{"compound": "PtAu5Cu6", "space_group": "Immm", "method": "EAM (force field)", "isotropic shear modulus μ (Hill approximation) [GPa]": 38.19, "VRH-averaged elastic modulus E [GPa]": 104.2, "Poisson's ratio from the Hill-averaged bulk and shear moduli": 0.364, "longitudinal sound velocity v_l (polycrystalline) [km/s]": 3.414, "speed of sound (shear waves, polycrystal) [km/s]": 1.579, "Debye temperature from elastic wave velocities [K]": 219.2}
{"compound": "MnCr₂TiO₈", "space_group": "No. 8", "method": "r2SCAN", "isotropic shear modulus μ (Hill approximation) [GPa]": 78.80, "VRH-averaged elastic modulus E [GPa]": 208.9, "maximum site-projected spin moment [μ_B]": 2.538, "mixing energy relative to Cr₃MnO₈ and Ti₃MnO₈ in the Cm structure [meV atom⁻¹]": -1.620, "Poisson's ratio from the Hill-averaged bulk and shear moduli": 0.326, "longitudinal sound velocity v_l (polycrystalline) [km/s]": 8.532}
{"compound": "Ni₃La₂Ge", "space_group": "No. 187", "method": "PET-OMat-S (machine-learned potential)", "isotropic shear modulus μ (Hill approximation) [GPa]": 28.31, "VRH-averaged elastic modulus E [GPa]": 76.70, "second-order elastic constant C11 [GPa]": 137.9, "second-order elastic constant C12 [GPa]": 89.31, "second-order elastic constant C13 [GPa]": 56.72, "second-order elastic constant C33 [GPa]": 120.0}
{"compound": "FeSbO4", "space_group": "Cmmm", "method": "PET-OMat-S (machine-learned potential)", "isotropic shear modulus μ (Hill approximation) [GPa]": 83.63, "VRH-averaged elastic modulus E [GPa]": 216.6, "Poisson's ratio from the Hill-averaged bulk and shear moduli": 0.295, "longitudinal sound velocity v_l (polycrystalline) [km/s]": 7.041, "speed of sound (shear waves, polycrystal) [km/s]": 3.796, "Debye temperature from elastic wave velocities [K]": 558.6}
{"compound": "ordered Al₀.₂₅In₀.₇₅As₀.₂₅Sb₀.₇₅", "space_group": "No. 8", "method": "PBEsol", "isotropic shear modulus μ (Hill approximation) [GPa]": 23.56, "VRH-averaged elastic modulus E [GPa]": 60.71, "highest phonon frequency at q = 0 for the cell used in the calculation [cm-1]": 318.9, "mixing energy relative to In₄AsSb₃ and Al₄AsSb₃ in the I4̄2m structure [meV atom⁻¹]": 2.240, "Poisson's ratio from the Hill-averaged bulk and shear moduli": 0.289, "calculated Vickers hardness (empirical relation) [GPa]": 3.557}
{"compound": "Zn₂Ag₃CuSi₂S₈", "space_group": "No. 1", "method": "PET-OMat-S+D3(BJ) (machine-learned potential)", "isotropic shear modulus μ (Hill approximation) [GPa]": 21.91, "VRH-averaged elastic modulus E [GPa]": 59.69, "highest phonon frequency at q = 0 for the cell used in the calculation [cm-1]": 529.2, "mixing energy relative to Cu₂ZnSiS₄ and Ag₂ZnSiS₄ in the Pmn21 structure [meV atom⁻¹]": 9.891, "Poisson's ratio from the Hill-averaged bulk and shear moduli": 0.362, "longitudinal sound velocity v_l (polycrystalline) [km/s]": 4.806}
{"compound": "RuCs₄O₄", "space_group": "No. 12", "method": "PBEsol", "isotropic shear modulus μ (Hill approximation) [GPa]": 11.94, "VRH-averaged elastic modulus E [GPa]": 31.07, "maximum site-projected spin moment [μ_B]": 1.028, "Poisson's ratio from the Hill-averaged bulk and shear moduli": 0.301, "longitudinal sound velocity v_l (polycrystalline) [km/s]": 2.782, "speed of sound (shear waves, polycrystal) [km/s]": 1.485}
{"compound": "ZnAgPd₃", "space_group": "No. 12", "method": "PET-MAD-S 1.6 (machine-learned potential)", "isotropic shear modulus μ (Hill approximation) [GPa]": 40.27, "VRH-averaged elastic modulus E [GPa]": 109.9, "Poisson's ratio from the Hill-averaged bulk and shear moduli": 0.365, "longitudinal sound velocity v_l (polycrystalline) [km/s]": 4.168, "speed of sound (shear waves, polycrystal) [km/s]": 1.923, "Debye temperature from elastic wave velocities [K]": 261.4}
{"compound": "Ir₂SrSi₂", "space_group": "No. 129", "method": "MACE-MPA-0 (machine-learned potential)", "isotropic shear modulus μ (Hill approximation) [GPa]": 44.95, "VRH-averaged elastic modulus E [GPa]": 118.9, "second-order elastic constant C11 [GPa]": 190.3, "second-order elastic constant C12 [GPa]": 80.66, "second-order elastic constant C13 [GPa]": 89.29, "second-order elastic constant C33 [GPa]": 124.2}
{"compound": "Bi₂SSe₂", "space_group": "No. 12", "method": "PET-OMat-S+D3(BJ) (machine-learned potential)", "isotropic shear modulus μ (Hill approximation) [GPa]": 18.52, "VRH-averaged elastic modulus E [GPa]": 47.44, "Poisson's ratio from the Hill-averaged bulk and shear moduli": 0.281}
{"compound": "V2Cu3Au", "space_group": "Pm", "method": "PET-OMat-S (machine-learned potential)", "isotropic shear modulus μ (Hill approximation) [GPa]": 40.63, "VRH-averaged elastic modulus E [GPa]": 111.6, "highest phonon frequency at q = 0 for the cell used in the calculation [cm-1]": 244.9, "Poisson's ratio from the Hill-averaged bulk and shear moduli": 0.373, "longitudinal sound velocity v_l (polycrystalline) [km/s]": 4.459, "speed of sound (shear waves, polycrystal) [km/s]": 2.005}
{"compound": "chalcopyrite ZnGeP₂", "space_group": "No. 122", "method": "HSE12s", "isotropic shear modulus μ (Hill approximation) [GPa]": 54.66, "VRH-averaged elastic modulus E [GPa]": 134.9, "second-order elastic constant C11 [GPa]": 135.3, "second-order elastic constant C12 [GPa]": 57.01, "second-order elastic constant C13 [GPa]": 60.22, "second-order elastic constant C33 [GPa]": 135.0}
{"compound": "ordered Cs₀.₅Rb₀.₅BrF", "space_group": "No. 63", "method": "HSE06", "isotropic shear modulus μ (Hill approximation) [GPa]": 6.53, "VRH-averaged elastic modulus E [GPa]": 17.44, "mixing energy relative to RbBrF and CsBrF in the I4/mmm structure [meV atom⁻¹]": 6.123, "Poisson's ratio from the Hill-averaged bulk and shear moduli": 0.335, "longitudinal sound velocity v_l (polycrystalline) [km/s]": 2.609, "speed of sound (shear waves, polycrystal) [km/s]": 1.301}
{"compound": "AgCuP₂Se₂", "space_group": "No. 26", "method": "PET-OMat-S (machine-learned potential)", "isotropic shear modulus μ (Hill approximation) [GPa]": 18.90, "VRH-averaged elastic modulus E [GPa]": 51.08, "highest phonon frequency at q = 0 for the cell used in the calculation [cm-1]": 390.0, "mixing energy relative to CuPSe and AgPSe in the Pnma structure [meV atom⁻¹]": 15.51, "Poisson's ratio from the Hill-averaged bulk and shear moduli": 0.351, "longitudinal sound velocity v_l (polycrystalline) [km/s]": 4.056}
{"compound": "YMn3Al2Ga2O12", "space_group": "C2/m", "method": "r2SCAN", "remark": "not the ground state", "isotropic shear modulus μ (Hill approximation) [GPa]": 126.6, "VRH-averaged elastic modulus E [GPa]": 320.2, "maximum site-projected spin moment [μ_B]": 3.471, "mixing energy relative to YMn₃Al₄O₁₂ and YMn₃Ga₄O₁₂ in the Im3̄ structure [meV atom⁻¹]": 3.761, "Poisson's ratio from the Hill-averaged bulk and shear moduli": 0.265, "longitudinal sound velocity v_l (polycrystalline) [km/s]": 8.446}
{"compound": "PdRh₅Y₆", "space_group": "No. 65", "method": "PET-OMat-S (machine-learned potential)", "isotropic shear modulus μ (Hill approximation) [GPa]": 37.60, "VRH-averaged elastic modulus E [GPa]": 100.5, "Poisson's ratio from the Hill-averaged bulk and shear moduli": 0.337, "longitudinal sound velocity v_l (polycrystalline) [km/s]": 4.422, "speed of sound (shear waves, polycrystal) [km/s]": 2.194, "Debye temperature from elastic wave velocities [K]": 268.1}